As vacancy with added NH near the interface of Al2O3 on cation-terminated In0.5Ga0.5As(001), depth 2.0 Å in In0.5Ga0.5As from interface 1, upper cation-terminated In0.5Ga0.5As(001)/Al2O3 interface / TASK (remark: one site in one model; shallow levels aren't counted) / equilibrium defect charge state across the full band gap of In0.5Ga0.5As: 1 e